formula	system	method	result
atomic B on the Al-terminated NiAl(100) surface	1.5 B atoms/nm², most stable site	rev-vdW-DF2	height of B above the clean surface's top atoms 0.81 Å; distance from B to the nearest Al 2.11 Å; distance from B to the nearest Ni 2.38 Å; Bader charge of B -2.50 e
atomic boron incorporated interstitially just below the (100)-oriented Rh surface	1.7 B atoms/nm², lowest-energy site 2.15–4.3 Å below the surface	rev-vdW-DF2	height of B above the clean surface's top atoms -3.67 Å; distance from B to the nearest Rh 2.03 Å; Bader charge of B 0.31 e